Simulation summary

crystal, space group, case, functional, remark, result
NiSi, Pnma, "F bound to the Si vacancy, Si vacancy creation plus F insertion beside 3 Ni, chemical potentials set by F2 gas and pure silicon", r2SCAN+rVV10 on rescaled r2SCAN geometries, not checked against measurements, solution energy (without zero-point energy) -0.18 eV; solution energy (with zero-point energy from r2SCAN) -0.17 eV
organosilicate glass (SiCOH) with CH2 as a quarter of its bridges (modelled as Si32C16O48H32), -, "one N2 molecule, at one cell's lowest site, centred 3.03 Å from the nearest atom of the undisturbed glass, closest contact N to H 2.81 Å", rev-vdW-DF2 on r2SCAN+rVV10 geometries, not checked against measurements; the glass is a bond-switching model, "solution energy (from the free gas, negative if bound) -0.25 eV"
WSi2, I4/mmm, interstitial Ag, PBEsol on r2SCAN geometries, not checked against measurements; may not be converged with the cell's size, solution energy (against bulk Ag) 6.90 eV
Rh, Fm-3m, "O–vacancy complex, O neighboring 3 Rh, incl. vacancy formation, μ_O from H2O with H2 as product", PBEsol on rescaled r2SCAN geometries, not checked against measurements, solution energy (without zero-point energy) 4.27 eV; solution energy (with zero-point energy from r2SCAN) 4.05 eV
Mo, Im-3m, "interstitial C, most stable site, C next to 6 Mo, C taken from CH4 with release of H2", r2SCAN, this method missed its lab check on heats of solution, solution energy (without zero-point energy) 2.77 eV; solution energy (with zero-point energy) 2.22 eV
amorphous SiC:H with a hydrogen content of 42 at.% (simulation cell Si40C44H60), -, "one H2 molecule, most stable location in one simulation box, center-to-nearest-atom distance in undisturbed glass: 2.37 Å, shortest H···H contact: 2.11 Å", r2SCAN+rVV10, not checked against measurements; the glass is a bond-switching model, "solution energy (from the free gas, negative if bound) -0.08 eV; zero-point correction to the solution energy 0.08 eV"
WN, Pm-3m, Co on W's site, PBEsol on r2SCAN geometries, not checked against measurements, solution energy (against bulk Co and bulk W) 2.23 eV
methyl-terminated OSG (SiCOH) with Me/Si = 1.0 (Si22C22O33H66 cell), -, "one N2 molecule, guest in the most stable position of one cell, its centre 2.29 Å from the nearest atom of the empty glass, nearest guest–host pair N–H at 2.69 Å", r2SCAN on r2SCAN+rVV10 geometries, not checked against measurements; the glass is a bond-switching model, "solution energy (from the free gas, negative if bound) -0.01 eV"
RuSi, Pm-3m, "B bound to the Ru vacancy, B next to 2 Si and 4 Ru, host Si displaced off the lattice sites, including the vacancy's formation, B taken from α-rhombohedral B, removed Ru referred to the pure element", r2SCAN, not checked against measurements, solution energy (without zero-point energy) 4.07 eV
an extra Ag atom in amorphous W2N, -, "relaxed from the largest voids, mean over sites", PBEsol on r2SCAN geometries, not checked against measurements; a learned potential made the glass; the glass settled further at some sites, solution energy (against bulk Ag) 1.18 eV
"amorphous silicon nitride with 20 at.% incorporated H (SiN:H, simulated as Si44N62H26)", -, "one CO molecule, guest in the most stable position of one cell, its centre 2.11 Å from the nearest atom of the empty glass, nearest guest–host pair C–H at 2.05 Å", PBE0-D3(BJ) on r2SCAN+rVV10 geometries, "not checked against measurements; the glass is a bond-switching model; for the intact gas, which may also react with the glass", "solution energy (from the free gas, negative if bound) 0.24 eV"
an extra Ti atom in amorphous W36Si14N50, -, "relaxed from the largest voids, mean over sites", RPBE on r2SCAN geometries, not checked against measurements; a learned potential made the glass; the glass settled further at some sites, solution energy (against bulk Ti) -1.79 eV
an extra Ru atom in amorphous Ir45Ta55, -, "relaxed from the largest voids, mean over sites", r2SCAN, not checked against measurements; a learned potential made the glass, solution energy (against bulk Ru) -0.02 eV; solution energy at the easiest hop's saddle (against bulk Ru) 1.44 eV
TaN, P-6m2, "Si on Ta's site, rich limits set by the pure elements or spontaneous vacancies, ignoring other compounds", PBEsol on r2SCAN geometries, not checked against measurements, "solution energy (Ta-rich, Si from bulk Si) 3.75 eV; solution energy (N-rich, Si from bulk Si) 1.08 eV"
TiC, Fm-3m, "substitutional Co impurity at the C site, rich conditions defined by equilibrium with the elemental solids or by vacancy formation energies falling to zero, other intermetallic or compound phases disregarded", PBEsol on r2SCAN geometries, not checked against measurements, "solution energy (Ti-rich, Co from bulk Co) 3.20 eV; solution energy (C-rich, Co from bulk Co) 3.87 eV"
TaSi2, P6222, "F trapped at a vacancy of Si, F next to 1 Si and 1 Ta, including the vacancy's formation, F taken from F2 gas, removed Si referred to the pure element", PBEsol on rescaled r2SCAN geometries, not checked against measurements, solution energy (without zero-point energy) 0.59 eV; solution energy (with zero-point energy from r2SCAN) 0.61 eV
NbB2, P6/mmm, Co on B's site, r2SCAN, not checked against measurements; the ideal crystal is unstable in this method, solution energy (against bulk Co and bulk B) 0.19 eV
an extra Cu atom in amorphous MgSiO3, -, "charge -1, Fermi level at mid-gap, mean over cells' lowest sites", r2SCAN, not checked against measurements; a learned potential made the glass, solution energy (against bulk Cu) 3.24 eV; solution energy (against a free Cu atom) -0.66 eV
atomic Cu incorporated interstitially in silicon-rich a-SiN:H ([H] = 13 at.%), -, "charge state -1, E_F at midgap, averaged over the lowest-energy site of each cell", DD-PBE0 on r2SCAN geometries, not checked against measurements; the glass is a bond-switching model; the guest binds to a flaw of the glass in some cells, solution energy (against a free Cu atom) -1.17 eV
fluorosilicate glass (SiOF) with 7% F (modelled as Si36F8O68), -, "one Ne atom, at one cell's lowest site, centred 3.19 Å from the nearest atom of the undisturbed glass, closest contact Ne to O 3.19 Å", r2SCAN+rVV10, not checked against measurements; the glass is a bond-switching model, "solution energy (from the free gas, negative if bound) -0.15 eV; zero-point correction to the solution energy 0.01 eV"
an extra Ge atom in hydrogenated amorphous silicon nitride (SiN:H) with 20% H, -, "charge +4, Fermi level at mid-gap, mean over cells' lowest sites", r2SCAN+rVV10 on r2SCAN geometries, not checked against measurements; the glass is a bond-switching model; the guest binds to a flaw of the glass in some cells, solution energy (against bulk Ge) 8.54 eV; solution energy (against a free Ge atom) 4.48 eV
bond-switch-generated a-SiO2 of normal density, -, "one NH3 molecule, guest in the most stable position of one cell, its centre 2.31 Å from the nearest atom of the empty glass, nearest guest–host pair N–Si at 2.05 Å", r2SCAN+rVV10, not checked against measurements; the glass is a bond-switching model, "solution energy (from the free gas, negative if bound) -0.62 eV; zero-point correction to the solution energy 0.15 eV"
interstitially incorporated Zn in amorphous Al2SiO5, -, "charge state +1, E_F at midgap, averaged over the lowest-energy site of each cell", r2SCAN, not checked against measurements; a learned potential made the glass, solution energy (against bulk Zn) 1.49 eV; solution energy (against a free Zn atom) 0.02 eV
CoSi2, Fm-3m, substitutional Li impurity at the Si site, PBEsol on r2SCAN geometries, not checked against measurements, solution energy (against bulk Li and bulk Si) 1.70 eV
W2N, I41/amd, Al on N's site, PBEsol on r2SCAN geometries, not checked against measurements; the host's order may not be its lowest, solution energy (against bulk Al and N2) 6.37 eV
ZrN, Fm-3m, "Mn on N's site, rich limits set by the pure elements or spontaneous vacancies, ignoring other compounds", optB86b-vdW on r2SCAN geometries, not checked against measurements, "solution energy (Zr-rich, Mn from bulk Mn) 3.73 eV; solution energy (N-rich, Mn from bulk Mn) 6.55 eV"
interstitially incorporated Al in amorphous SiO2, -, "charge state +2, E_F at midgap, averaged over the lowest-energy site of each cell", DD-PBE0 on r2SCAN geometries, not checked against measurements; a learned potential made the glass; charge or spin leaves the guest in some cells, solution energy (against a free Al atom) -1.98 eV
Ti, P6_3/mmc, Co interstitial, RPBE on r2SCAN geometries, not checked against measurements, solution energy (against bulk Co) 1.08 eV
an extra Bi atom in fluorosilicate glass (SiOF) with 7% F, -, "charge -1, Fermi level at mid-gap, mean over cells' lowest sites", HSE06 on r2SCAN geometries, not checked against measurements; the glass is a bond-switching model, solution energy (against a free Bi atom) 3.28 eV
Ti3SiC2, P6_3/mmc, substitutional Co impurity at the C site, optB86b-vdW on r2SCAN geometries, not checked against measurements, solution energy (against bulk Co and diamond) 4.35 eV
an extra Cu atom in amorphous La2O3, -, "charge +2, Fermi level at mid-gap, mean over cells' lowest sites", r2SCAN+rVV10 on r2SCAN geometries, not checked against measurements; a learned potential made the glass; the glass settled further in some cells, solution energy (against bulk Cu) 1.38 eV; solution energy (against a free Cu atom) -2.75 eV
Ta2AlC, P6_3/mmc, substitutional Co impurity at the C site, RPBE on r2SCAN geometries, not checked against measurements, solution energy (against bulk Co and diamond) 4.64 eV